{"formula": "BiScS₃", "sg": "P2₁/m, #11", "xc": "r2SCAN meta-GGA", "formation energy from the elements [eV per atom]": -1.31}